We ran the study of adsorption in HSE06+D4 (starting from r2SCAN's structures) on the (001) TaAg6Al2 surface [#139] and found that its O adsorption energy (HSE06+D4) is 1.34 eV.
We ran DFT-r2SCAN on a neutral vacancy on the Ca sublattice (V_Ca) in CaIr [#194] and found that its change in net spin moment caused by a single vacancy is 0.00 μ_B.